DFT results

Antisite aluminum on the nitrogen sublattice (Al_N) in wurtzite aluminum nitride (net spin 0 μB at charge +4 and 1 μB at charge +3) was studied in HSE (remark: the same atoms are lower as another defect; one charge is never the lowest (negative U); an unsure charge correction; such energies were too low in their lab check), where its vertical PL energy, conduction band electron captured by the defect at q = +4 equals 1.92 eV, its E_abs for electron photoemission to the conduction band from q = +3 (vertical) equals 4.53 eV, its vertical photoluminescence energy for hole capture at charge +3 equals 1.06 eV and its vertical photoionization energy for hole emission from charge state +4 equals 3.67 eV. Within HSE, an iron dopant on a hafnium site (Fe_Hf) in zircon-type hafnium silicate (net spin 5 μB at charge -1 and 4 μB at charge -2) (remark: such energies were too low in their lab check) is found to have a vertical PL energy, conduction band electron captured by the defect at q = -1 of 2.30 eV, an E_abs for electron photoemission to the conduction band from q = -2 (vertical) of 4.12 eV, a vertical photoluminescence energy for hole capture at charge -2 of 3.12 eV and a vertical photoionization energy for hole emission from charge state -1 of 4.94 eV. Within HSE, a cobalt dopant on an aluminum site (Co_Al) in α-alumina (net spin 0 μB at charge 0 and 1 μB at charge -1, in a metastable form at charge -1) (remark: a lower electronic state was found; such energies were too low in their lab check) is found to have a vertical PL energy, conduction band electron captured by the defect at q = 0 of 2.71 eV, an E_abs for electron photoemission to the conduction band from q = -1 (vertical) of 5.64 eV, a vertical photoluminescence energy for hole capture at charge -1 of 2.48 eV and a vertical photoionization energy for hole emission from charge state 0 of 5.41 eV. Within HISS, Al on Si's site next to Sn on Si's site in diamond cubic Si (Fd-3m) (net spin 1 μB at charge 0 and 0 μB at charge -1) (remark: the pair isn't bound at some charges; such values missed their lab check) is found to have a vertical PL energy, conduction band electron captured by the defect at q = 0 of 0.91 eV, an E_abs for electron photoemission to the conduction band from q = -1 (vertical) of 1.26 eV, a vertical photoluminescence energy for hole capture at charge -1 of 0.16 eV and a vertical photoionization energy for hole emission from charge state 0 of 0.51 eV. A technetium dopant on a zirconium site (Tc_Zr) in monoclinic zirconia (P21/c, monoclinic) (net spin 1 μB at charge +2 and 2 μB at charge +1) was studied in DD-r2SCAN (remark: such values missed their lab check), where its vertical PL energy, conduction band electron captured by the defect at q = +2 equals 3.58 eV and its E_abs for electron photoemission to the conduction band from q = +1 (vertical) equals 5.58 eV. A chromium dopant on a tin site (Cr_Sn) in rutile tin dioxide (net spin 2 μB at charge 0 and 3 μB at charge -1) was studied in HISS (remark: such values missed their lab check), where its vertical PL energy, conduction band electron captured by the defect at q = 0 equals 1.32 eV, its E_abs for electron photoemission to the conduction band from q = -1 (vertical) equals 3.23 eV, its vertical photoluminescence energy for hole capture at charge -1 equals 0.82 eV and its vertical photoionization energy for hole emission from charge state 0 equals 2.73 eV. A complex of a chlorine dopant on a carbon site and a vanadium dopant on a silicon site in 4H-silicon carbide (P63mc, hexagonal) (on the hexagonal site of C and the hexagonal site of Si, net spin 2 μB at charge 0 and 3 μB at charge -1, in a metastable form at charge 0) was studied in DD-r2SCAN (remark: the spin is unsure; depends on the cell's size; such values missed their lab check), where its vertical PL energy, conduction band electron captured by the defect at q = 0 equals 0.16 eV, its E_abs for electron photoemission to the conduction band from q = -1 (vertical) equals 1.07 eV, its vertical photoluminescence energy for hole capture at charge -1 equals 2.43 eV and its vertical photoionization energy for hole emission from charge state 0 equals 3.34 eV. A cobalt dopant on a titanium site (Co_Ti) in tetragonal strontium titanate (I4/mcm, tetragonal) (net spin 2 μB at charge +1 and 1 μB at charge 0) was studied in DD-r2SCAN (remark: the same atoms are lower as another defect; the spin is unsure; depends on the cell's size; may include a distortion of the host itself; such values missed their lab check), where its vertical PL energy, conduction band electron captured by the defect at q = +1 equals 2.25 eV and its vertical photoionization energy for hole emission from charge state +1 equals 1.50 eV. Within HISS, a complex of carbon on a lattice site and nitrogen on a lattice site (C_Ge–N_Ge) in diamond-cubic germanium (Fd-3m, cubic) (net spin 1 μB at charge 0 and 0 μB at charge -1) (remark: such values missed their lab check) is found to have a vertical PL energy, conduction band electron captured by the defect at q = 0 of 0.30 eV, an E_abs for electron photoemission to the conduction band from q = -1 (vertical) of 0.64 eV, a vertical photoluminescence energy for hole capture at charge -1 of 0.42 eV and a vertical photoionization energy for hole emission from charge state 0 of 0.76 eV. A complex of a tin dopant on a hafnium site and lithium at an interstitial site (Sn_Hf–Li_i) in monoclinic hafnium oxide (P21/c, monoclinic) (net spin 1 μB at charge 0 and 0 μB at charge -1, in a metastable form at charge 0) was studied in r²SCAN (remark: one charge is never the lowest (negative U); the host also self-traps holes; such energies were too low in their lab check), where its vertical photoluminescence energy for hole capture at charge -1 equals 2.21 eV and its vertical photoionization energy for hole emission from charge state 0 equals 4.33 eV. A nitrogen dopant on an oxygen site (N_O) in magnesium oxide (MgO) (Fm-3m, cubic) (net spin 1 μB at charge +4 and 0 μB at charge +3) was studied in HISS (remark: it has rearranged away from the named sites; an unsure charge correction; such values missed their lab check), where its vertical PL energy, conduction band electron captured by the defect at q = +4 equals 5.28 eV and its vertical photoionization energy for hole emission from charge state +4 equals 2.53 eV. Within HISS, As on N's site next to interstitial N in wurtzite GaN (P63mc) (net spin 1 μB at charge +2 and 0 μB at charge +1) (remark: it has rearranged away from the named sites; one charge is never the lowest (negative U); the pair isn't bound at some charges; such values missed their lab check) is found to have a vertical PL energy, conduction band electron captured by the defect at q = +2 of 1.93 eV, an E_abs for electron photoemission to the conduction band from q = +1 (vertical) of 3.27 eV, a vertical photoluminescence energy for hole capture at charge +1 of 0.79 eV and a vertical photoionization energy for hole emission from charge state +2 of 2.13 eV. Within HISS, a bismuth dopant on a lanthanum site (Bi_La) in hexagonal lanthanum oxide (P-3m1, trigonal) (net spin 0 μB at charge +2 and 1 μB at charge +1) (remark: one charge is never the lowest (negative U); such values missed their lab check) is found to have a vertical PL energy, conduction band electron captured by the defect at q = +2 of 1.68 eV and an E_abs for electron photoemission to the conduction band from q = +1 (vertical) of 5.71 eV. Within HSE, a complex of a nitrogen dopant on an oxygen site and antisite zinc on the gallium sublattice (N_O–Zn_Ga) in IGZO (InGaZnO4) (P2/m, monoclinic) (with its cations ordered, on the O site with 2 Ga + 2 Zn neighbours at a mean 1.99 Å, net spin 2 μB at charge 0 and 1 μB at charge -1, in a metastable form at charge -1) (remark: one charge is never the lowest (negative U); the pair isn't bound at some charges; such energies were too low in their lab check) is found to have a vertical PL energy, conduction band electron captured by the defect at q = 0 of 0.90 eV, an E_abs for electron photoemission to the conduction band from q = -1 (vertical) of 2.47 eV, a vertical photoluminescence energy for hole capture at charge -1 of 0.55 eV and a vertical photoionization energy for hole emission from charge state 0 of 2.12 eV. Within DD-r2SCAN, a nitrogen dopant on a sulfur site (N_S) in zinc blende ZnS (net spin 1 μB at charge 0 and 0 μB at charge -1) (remark: such values missed their lab check) is found to have a vertical PL energy, conduction band electron captured by the defect at q = 0 of 1.43 eV and a vertical photoionization energy for hole emission from charge state 0 of 2.51 eV. A technetium dopant on a silicon site (Tc_Si) in α-quartz silica (P3221, trigonal) (net spin 3 μB at charge -2 and 4 μB at charge -3, in a metastable form at charge -2) was studied in DD-r2SCAN (remark: an unsure charge correction; such values missed their lab check), where its vertical PL energy, conduction band electron captured by the defect at q = -2 equals 0.24 eV, its E_abs for electron photoemission to the conduction band from q = -3 (vertical) equals 3.35 eV, its vertical photoluminescence energy for hole capture at charge -3 equals 7.23 eV and its vertical photoionization energy for hole emission from charge state -2 equals 10.34 eV. Within HSE, a complex of a carbon dopant on a silicon site and a carbon dopant on a silicon site (C_Si–C_Si) in β-silicon nitride (net spin 1 μB at charge +1 and 0 μB at charge 0, in a metastable form at charge 0) (remark: the pair isn't bound at some charges; such energies were too low in their lab check) is found to have a vertical PL energy, conduction band electron captured by the defect at q = +1 of 3.32 eV, an E_abs for electron photoemission to the conduction band from q = 0 (vertical) of 5.30 eV, a vertical photoluminescence energy for hole capture at charge 0 of 0.47 eV and a vertical photoionization energy for hole emission from charge state +1 of 2.45 eV. Within DD-r2SCAN, a selenium dopant on an oxygen site (Se_O) in cubic indium oxide (net spin 1 μB at charge +1 and 0 μB at charge 0) (remark: one charge is never the lowest (negative U); such values missed their lab check) is found to have a vertical PL energy, conduction band electron captured by the defect at q = +1 of 0.36 eV and an E_abs for electron photoemission to the conduction band from q = 0 (vertical) of 2.68 eV. Within HISS, a nitrogen dopant on an oxygen site (N_O) in zirconium silicate (ZrSiO4) (I41/amd, tetragonal) (net spin 1 μB at charge 0 and 0 μB at charge -1) (remark: such values missed their lab check) is found to have a vertical PL energy, conduction band electron captured by the defect at q = 0 of 2.84 eV, an E_abs for electron photoemission to the conduction band from q = -1 (vertical) of 5.55 eV, a vertical photoluminescence energy for hole capture at charge -1 of 1.87 eV and a vertical photoionization energy for hole emission from charge state 0 of 4.58 eV. Within HSE, C on O's site next to interstitial H in HfZrO4 (Pc) (on the O site with 1 Hf + 2 Zr neighbours at a mean 2.11 Å, net spin 0 μB at charge +3 and 1 μB at charge +2, in a metastable form at charge +2) (remark: it has rearranged away from the named sites; one charge is never the lowest (negative U); the host also self-traps holes; such energies were too low in their lab check) is found to have a vertical photoluminescence energy for hole capture at charge +2 of 0.47 eV and a vertical photoionization energy for hole emission from charge state +3 of 5.40 eV. Within HSE, N on O's site next to a vacancy of Ga in beta-Ga2O3 (C2/m) (on the Ga site with 4 O neighbours at a mean 1.84 Å and the O site with 3 Ga neighbours at a mean 1.87 Å, net spin 1 μB at charge -1 and 0 μB at charge -2, in a metastable form at charge -2) (remark: one charge is never the lowest (negative U); the host also self-traps holes; such energies were too low in their lab check) is found to have a vertical photoluminescence energy for hole capture at charge -2 of 2.13 eV. Within r²SCAN, a chromium dopant on a titanium site (Cr_Ti) in rutile titanium dioxide (net spin 1 μB at charge +1 and 2 μB at charge 0) (remark: depends on the cell's size; such energies were too low in their lab check) is found to have a vertical PL energy, conduction band electron captured by the defect at q = +1 of 0.81 eV. Within HISS, Ta on In's site in zinc-blende InP (F-43m) (net spin 1 μB at charge +1 and 2 μB at charge 0) (remark: such values missed their lab check) is found to have a vertical PL energy, conduction band electron captured by the defect at q = +1 of 0.55 eV, an E_abs for electron photoemission to the conduction band from q = 0 (vertical) of 0.84 eV, a vertical photoluminescence energy for hole capture at charge 0 of 0.89 eV and a vertical photoionization energy for hole emission from charge state +1 of 1.18 eV. A rhodium dopant on a germanium site (Rh_Ge) in argutite (germanium dioxide) (net spin 1 μB at charge 0 and 0 μB at charge -1) was studied in HISS (remark: such values missed their lab check), where its vertical PL energy, conduction band electron captured by the defect at q = 0 equals 1.96 eV, its E_abs for electron photoemission to the conduction band from q = -1 (vertical) equals 3.57 eV, its vertical photoluminescence energy for hole capture at charge -1 equals 1.47 eV and its vertical photoionization energy for hole emission from charge state 0 equals 3.07 eV.